Calculations on La5YAs6 (C2/m) with DFT-PBEsol yield an elastic Debye temperature of 289.4 K.
Calculations on intermetallic LaAgZn<sub>2</sub> (Fm-3m) with AM05 yield a density of states within about 0.4 eV of the Fermi level of 0.474 states/eV per atom.
Calculations on a neutral vacant O site (Va<sub>O</sub>) (site 3 of 5) in bismuth niobium oxide Bi<sub>3</sub>NbO<sub>7</sub> (C222<sub>1</sub>) (44 atoms/cell) with DFT-r2SCAN yield a mean outward shift of the defect site's first shell of neighbours of -0.032 Å and a largest shift of a host atom of 0.193 Å.
Calculations on a neutral Mo-on-La antisite in La2MoO6 (P21/c) (36-atom cell) with PBEsol+DMFT yield a largest lasting moment of a d shell in the paramagnet of 2.709 μB and a largest instantaneous moment of a d shell of 2.908 μB.
With DFT-HSE06, we obtain for intermetallic La<sub>2</sub>Rh<sub>2</sub>In<sub>3</sub> (C2/m) a density of states within about 0.4 eV of the Fermi level of 0.518 states/eV per atom.
With MACE-MPA-0 (machine-learned potential), we obtain for neutral interstitial Ba (Ba<sub>i</sub>) in intermetallic Li<sub>4</sub>Ba<sub>3</sub>Bi<sub>4</sub> (C2/m) (33-atom simulation cell, with respect to the elemental phases) a formation energy of 0.94 eV.
Calculations on As4 Cd1 Ge1 Pb1 Zn1 (C2) with DFT-r2SCAN yield a volume of 26.0 Å³/atom.
With DFT-r2SCAN, we obtain for Ce on the La site (Ce<sub>La</sub>) in intermetallic CaLa<sub>2</sub>CoBi (P2/m) (substituted fraction x = 1/12) a density of states within about 0.4 eV of the Fermi level of 0.612 states/eV per atom.
Calculations on a neutral Ti interstitial in ZrTiSb2 (P21) (32-atom cell, from the pure elements) with TM (remark: doubtful: it includes the strain energy of another functional's geometry) yield a formation energy of 2.57 eV.
With DFT-r2SCAN, we obtain for lead incorporated on the silver sublattice in CuAgK2Te2 (#187) (1/4 substitution) a lattice constant a of 4.671 Å, a lattice constant c of 10.14 Å, a mean distance from the doped site to its 3 nearest neighbours of 2.986 Å and a change in volume per atom of 4.869 %.
With MACE-MPA-0 (machine-learned potential), we obtain for As1 Ga2 In2 Sb3 (P3m1) a formation energy of -0.13 eV/atom.
Calculations on O on the F site (O<sub>F</sub>) in cesium rhenium fluoride CsReF<sub>6</sub> (R-3) (substituted fraction x = 1/18) with DFT-PBEsol yield a computed widest gap near the Fermi level of 3.341 eV and a computed gap between filled and empty levels of 0.000 eV.